DFT results

DFT-PBEsol predicts that a freestanding sheet of HfSnS4 has an ionization potential of 6.50 eV.

DFT-r2SCAN predicts that vacancy-ordered double perovskite K2SnBr6 [Fm-3m] (+1.5% (001) biaxial strain) has a computed smallest direct gap of 1.483 eV.

DFT-PBE predicts that LaLuAl2O6 [P4/mmm] (at 4.5 GPa) has a volume of 10.2 Å³/atom.

GW (G0W0 from PBE) predicts that C40 CrSi2 [P6222] (at 3 GPa) has a computed smallest direct gap of 0.718 eV. When CrSi2 (P6222) at ambient pressure is measured, the smallest direct gap is 0.67 eV (optical absorption).